Simulation summary

compound, space group, case, theory, remark, resonant frequency of phonon–defect scattering [THz]
rhombohedral ZnInGaO4, No. 160, "substitutional Nb impurity at the In site (NbIn), ordered host, defect in charge state +2", PBEsol (partly with r2SCAN force constants) + T-matrix, "not checked against measurements; the defect's scattering is probably a little low; a weak resonance can come from the cell's size; the change in the bonds probably reaches beyond the atoms calculated; the real, disordered material conducts heat much less well", 1.9